Computed values

formula; system; theory; bond length H-In (at the defect, 64-site cell, one k-point) [Å]
zincblende InP; P vacancy paired with H at an interstitial site, q = +2, C3v; HSE06 at r2SCAN's lattice; 1.817